We ran DFT-r2SCAN on S substituting for Al at the coincidence interface of NiAl(110) with Ru(0001) (one solute atom per 0.93 nm², matched at 8:15 surface cells, rotated by 30°, Ru strained by -0.2% and -2.2%) (remark: not checked against measurements; an idealized interface, with no sites tried inside the Ru) and found that its segregation energy from a substitutional site in bulk NiAl (negative if bound) (most stable site) is -0.99 eV. We ran DFT-PBEsol on Ru substituting for Ni at the Σ5 (310)[001] symmetric tilt grain boundary in CsCl-type NiAl (one solute atom per 0.78 nm²) (remark: not checked against measurements) and found that its segregation energy from a substitutional site in bulk NiAl (negative if bound) (most stable site) is -0.36 eV. When Si substituting for Ni at the coincidence interface of NiAl(110) with Si-terminated 3C-SiC(111) (one solute atom per 1.16 nm², matched at 10:14 surface cells, rotated by 10.9°, SiC strained by 1.4% and -0.6%) is calculated with RPBE (remark: not checked against measurements; an idealized interface, with no sites tried inside the SiC), the segregation energy from a substitutional site in bulk NiAl (negative if bound) (most stable site) is -0.90 eV. When S substituting for Ni at the coincidence interface of NiAl(110) with O-terminated α-quartz SiO2(0001) (substituting for Ni 0.9 Å from the interface plane, one solute atom per 1.74 nm², matched at 15:8 surface cells, rotated by 30°, SiO2 strained by 2.9% and 0.8%) is calculated with DFT-r2SCAN (remark: not checked against measurements; an idealized interface, with no sites tried inside the SiO2; the partner has distorted; the solute relaxes over 1 Å off that site), the segregation energy from a substitutional site in bulk NiAl (negative if bound) is -3.98 eV. We ran RPBE+D4 on Si substituting for Ni at the coincidence interface of NiAl(110) with two sheets of graphene (one solute atom per 1.04 nm², matched at 9:20 surface cells, rotated by 30°, graphene strained by 0.8% and -1.2%) (remark: not checked against measurements; an idealized interface, with no sites tried inside the graphene; a lower, rearranged form isn't counted) and found that its segregation energy from a substitutional site in bulk NiAl (negative if bound) (most stable site) is -1.18 eV.